Calculations on the (11-20) face of CdMgSSe (No. 160) (t$_{film}$ = 4.2 Å) with HSE06@PBE yield an EA of 3.41 eV.
Calculations on the (001) face of intermetallic Ni$_3$Bi$_4$ (No. 12) (t$_{film}$ = 10.9 Å) with MACE-MPA-0 (machine-learned potential) yield a surface energy γ of 0.27 J m-2.
With revPBE+D3(BJ), we obtain for the (100) face of copper indium aluminum oxide Cu$_3$In$_2$AlO$_6$ (No. 12) (t$_{film}$ = 14.1 Å) (remark: doubtful: it includes the strain energy of another functional's geometry) a surface energy γ of 2.04 J m-2.
With DFT (r2SCAN), we obtain for a sheet of VSe2 (P-3m1) (1 layer) (remark: not the ground state) a magnetization M of 0.33 μB per atom.
Calculations on Pb3CdSeSTe2 (No. 1) with DFT (r2SCAN) yield a ΔH$_f$ of -0.56 eV/atom.
Calculations on intermetallic LiAuSn$_2$ (No. 164) with PET-OMAD-S (machine-learned potential) yield a stiffness matrix element C11 of 45.80 GPa, a stiffness matrix element C12 of 46.08 GPa, a stiffness matrix element C13 of 15.40 GPa, a stiffness matrix element C33 of 51.06 GPa and a stiffness matrix element C44 of 21.28 GPa.
Calculations on the (100) surface of Sr2ZrTiO6 (I4/m) (8.4 Å film) with DFT (r2SCAN) yield a surface energy γ of 1.23 J m-2.
With rVV10, we obtain for the (010) face of FeB-type ZrSi (t$_{film}$ = 7.5 Å) an electronic density of states near the Fermi level (within about 0.2 eV) of 0.479 states/eV per atom.
With HSE06@PBE, we obtain for B$_3$N$_2$P (No. 44) a computed minimum direct band gap of 1.439 eV.
Calculations on intermetallic CoCu (No. 10) with DFT (PBEsol) yield a cell length a of 4.387 Å, a unit cell dimension b of 2.446 Å, a unit-cell edge length c of 6.075 Å, a ρ of 9.362 g cm⁻³, an average nearest-neighbor distance ⟨d$_{NN}$⟩ of 2.425 Å and a lattice angle β of the conventional cell of 90.44 °.
Calculations on the point defect Cu$_{Zn}$ (4-fold site) in cobalt zinc oxide Co$_3$Zn$_2$O$_8$ (No. 186) (on 1 of 4 sublattice sites) with LDA+U yield a total spin magnetic moment of the cell of 4.999 Bohr magnetons and a highest spin magnetic moment among all atomic sites of 0.768 Bohr magnetons.
With PW91, we obtain for the (010) surface of YSc2In2N5 (Imm2) (9.2 Å film) (remark: doubtful: it includes the strain energy of another functional's geometry) a surface energy γ of 0.84 J m-2.
With r²SCAN+D3(BJ), we obtain for the point defect Br$_{S}$ (site 3 of 3) in Hf$_3$Zr$_2$S$_3$Se$_7$ (No. 156) (on 1 of 9 sublattice sites) a cell length a of 3.728 Å, a unit-cell edge length c of 30.61 Å, a mean distance between the dopant and its 3 nearest neighbours of 2.834 Å and a relative change in mean atomic volume of 0.414 %.
With PBE0@PBE, we obtain for a sheet of Pb5SnO6 (Pm) (1 layer) a computed band gap of 3.89 eV.
With DFT (PBE), we obtain for the lithium silver sulfide LiAgS (No. 139) a hole eff. mass (directional harmonic avg.) of 1.336 m_0, a Voigt–Reuss–Hill shear modulus of 6.26 GPa, a Hill Young's modulus E$_H$ of 17.60 GPa, a stiffness matrix element C11 of 44.22 GPa, a stiffness matrix element C12 of 42.13 GPa and a stiffness matrix element C13 of 15.95 GPa.
Calculations on Sc$_6$In$_2$CN (No. 225) with DFT-LDA yield an electronic density of states near the Fermi level (within about 0.4 eV) of 0.323 states/eV per atom and an energy of mixing ΔE$_{mix}$ (reference states: Sc$_3$InN and Sc$_3$InC, both in space group Pm-3m) of -9.450 meV atom⁻¹.